First-principles data

crystal & system & functional & remark & result \\
\hline
the gas-phase reaction SbI2 → SbI + I & - & ωB97M(2)//PBE0-D3(BJ) & - & bond strength as the dissociation enthalpy at T = 298 K 198.6 kJ/mol \\
O2 adsorbed on Si-terminated C49-TiSi2(021) (axes a < c < b) & - & rev-vdW-DF2 & this method missed its lab check on binding energies; some starts fell apart, so it may be short-lived & free energy of adsorption with harmonic vibrational contributions at 200 °C and 10 Pa -1.60 eV; free energy of adsorption with harmonic vibrational contributions at 300 °C and 10 Pa -1.36 eV; free energy of adsorption with harmonic vibrational contributions at 400 °C and 10 Pa -1.12 eV \\
perovskite-phase SrTiO$_3$ with Ba occupying 1 of the Sr sites in 4 formula units & (001) film clamped to the lattice of SrRuO3, space group Pm, pseudocubic axes a ≤ b & r²SCAN+rVV10 & this method missed its lab check; for one orientation of the dopants; the cell is polar, so this may be a frozen ferroelectric's response; r2SCAN+rVV10 missed a lab check of how strain shifts anatase's soft mode; omits the quantum motion that keeps real SrTiO3 non-polar & soft TO mode frequency for E ∥ a 42 cm⁻¹; soft-mode frequency ω$_s$ in the b direction 42 cm⁻¹; soft-mode wavenumber along c 50 cm⁻¹; fraction of the a-axis ionic permittivity due to the soft mode 0.57; relative contribution of the soft mode to the lattice dielectric constant along b 0.57; c-axis soft-mode contribution normalized to the c-axis ionic dielectric constant 0.15 \\
removal of OH from gaseous Ge(OH)$_2$ to leave Ge(OH) & - & B2GP-PLYP-D3(BJ)//ωB97X-D3(BJ) & not checked against measurements & bond dissociation energy (BDE) at 0 K 4.53 eV \\
polar orthorhombic (Pca2_1) HfO$_2$, Zr on 50% of cation sites, dopants filling adjacent cation planes in turn, planes normal to the polar phase's c axis & stress-free, Hf16Zr16O64 cell, uniform polarization reversal with oxygen crossing the cation planes, through Pbcm & r²SCAN+rVV10 & not checked against measurements & ferroelectric switching barrier 148.4 meV per formula unit; ΔE between final and initial polarization states, E$_{final}$ − E$_{initial}$, with dopants kept on their original sites 0.0 meV per formula unit; c-axis spontaneous polarization, half the polarization change on switching 67.4 μC cm⁻² \\
O at an interstitial site in amorphous In-Zn oxide (In:Zn = 1:2 at. ratio) & Fermi level at the conduction band minimum, against ½O2 & r2SCAN meta-GGA & a learned potential made the glass; not checked against measurements, and a related check on crystals missed & SD of E$_{form}$ over sites (charge state 0) 0.20 eV; SD of E$_{form}$ over sites (charge state -2) 0.42 eV \\
bare MgO (100) substrate & surface Mg atom (bonded to 5 O, and to C of the adsorbate; 0.1 Å above the adsorbate-free surface's top heavy atom) beside intact adsorbed CF2, coverage 0.71 per nm² & HSE06 ΔSCF on r²SCAN+rVV10 geometries & its lab check passed, but had no case like this; its calibration, in a metal, may not carry over; at best metastable, as a reacted form is lower & Mg 2p3/2 XPS binding energy referred to the vacuum level of the surface before adsorption and calibrated to a single measured peak 53.53 eV \\
HCN(ads) on NiAl(110) with Al/Ni termination & - & rev-vdW-DF2 & this method missed its lab check & E$_{ads}$ (negative if bound) -1.23 eV; ΔE$_f$ (vs. CH$_4$(g), NH$_3$(g), H$_2$(g)) 1.98 eV \\